{"formula": "gas-phase abstraction Ir(acac)(CO)2 + O → Ir(CH3C(O)CHC(CH2)O)(CO)2 + OH", "case": "acac: acetylacetonate", "xc": "ωB97X-D3(BJ)", "partial atomic charge (Hirshfeld) on Ir in product 1 [e]": 0.09, "interatomic distance R(O-H) of the newly created bond in the second product [Å]": 0.98, "Mayer's bond order for the new oxygen-hydrogen bond in the second-listed product": 0.99, "Hirshfeld atomic charge of O in the second reaction product [e]": -0.17}